First-principles data

| compound | space group | theory | r2SCAN gap with the coupling [eV] |
|---|---|---|---|
| Ra2PoO4 | I4/mmm | r2SCAN + SOC | 0.33 |
| Hg2C2S3I4 | P21/c | r2SCAN + SOC | 1.80 |